Computed values

Q: What does HSE06 give for GaInBSb3 (space group Cc, monoclinic)?
A: The enthalpy of formation is 0.04 eV per atom.

Task: estimate the HSE06 result for Al4AsSb3 (space group R3m, rhombohedral).
Answer: theoretical minimum direct band gap 1.094 eV, reciprocal of the direction-averaged inverse hole effective mass 0.215 m₀, G_VRH 34.66 GPa, modulus of elasticity (Hill average) 87.10 GPa, elastic stiffness constant C11 110.6 GPa and elastic stiffness constant C12 35.94 GPa

Q: What does PBEsol give for CuAcSeO6 (space group P312, trigonal)?
A: The elastic stiffness constant C44 is 58.58 GPa, the ν (Hill average) is 0.332, the polycrystalline P-wave velocity is 5.576 km/s, the transverse acoustic velocity v_T in polycrystalline form is 2.796 km/s and the Debye temperature from elastic constants is 398.0 K.

Task: estimate the MS1 result for BeMgGe2P4 (space group I-4, tetragonal).
Answer: theoretical band gap 1.74 eV

Q: What does HSE06 give for La2SbO2 (space group I4/mmm, tetragonal)?
A: The density of states N(E) averaged over approximately E_F ± 0.2 eV is 0.145 states/eV per atom.

Q: What does LAK give for BaTeSe2 (space group P4mm) (remark: doubtful: the k-points may have missed a band edge, or a crossing of bands)?
A: The density of states N(E) averaged over approximately E_F ± 0.2 eV is 0.015 states/eV per atom.

Q: What does GFN1-xTB (tight binding) give for In3Al2P3As2 (space group Imm2) (+2% biaxial strain in the (001) plane)?
A: The volume per atom is 24.8 Å³/atom.

Q: What does r2SCAN give for Cd3Mg2Se2Te3 (space group Imm2, orthorhombic) (at 2 GPa)?
A: The unit cell dimension a is 4.436 angstrom, the b is 4.438 angstrom, the c-axis lattice parameter is 31.02 angstrom, the crystallographic density D_x is 5.039 g/cc and the mean nearest-neighbor separation is 2.674 angstrom.